Compound & Space group & System & Method & Remark & Computed energy gap [eV] \\
\hline
Mo2Cr3Fe & R-3m & - & MS2 & - & 0.0 \\
VSiO3 & C2/c & (001) surface, 7.4 Å film & r²SCAN & not the ground state; doubtful: the gap is so narrow that the bands may be crossed or inverted & 0.0 \\
Fe5CoPt4 & Pmmm & (110) surface, 4.3 Å film & vdW-DF2 & - & 0.0 \\
GaAl₅Pd₂Ni₈ & I4/mmm & - & GGA-PBEsol & - & 0.0 \\